DFT results

MS2 gives K2ScBO4 [F-43m, No. 216] (remark: doubtful) a hole effective mass mh* harmonically averaged over directions of 1.714 m_e.

In the lab, SnSe (Pnma) shows a hole mass of 0.15 m_e (orthorhombic, density-of-states). rev-vdW-DF2 predicts that orthorhombic tin selenide [Pnma, No. 62] (remark: doubtful) has a hole effective mass mh* harmonically averaged over directions of 0.245 m_e.

r2SCAN predicts that CsBiF4 [R-3m, No. 166] (under an applied pressure of 1.5 GPa) has a hole effective mass mh* harmonically averaged over directions of 1.838 m_e.

PBE predicts that titanium orthosilicate [Cc, No. 9] (remark: doubtful) has a hole effective mass mh* harmonically averaged over directions of 3.528 m_e.

PBEsol predicts that CsKZnSe2 [P-4m2] has a hole effective mass mh* harmonically averaged over directions of 1.042 m_e, a Voigt–Reuss–Hill shear modulus of 6.26 GPa, an E_VRH of 17.47 GPa, an elastic constant C11 of 30.71 GPa and an elastic constant C12 of 28.96 GPa.

LAK predicts that HfSn2S3Se3 [P3m1, No. 156] has a hole effective mass mh* harmonically averaged over directions of 0.319 m_e.

PBEsol predicts that Ta3SbO10 [Pm, No. 6] (-0.8% strain applied along the [100] axis) (remark: doubtful) has a hole effective mass mh* harmonically averaged over directions of 4.249 m_e.

PBE+D3(BJ) gives AuGaCl4 [C2/m] (at 0.5 GPa) (remark: doubtful) a hole effective mass mh* harmonically averaged over directions of 3.280 m_e.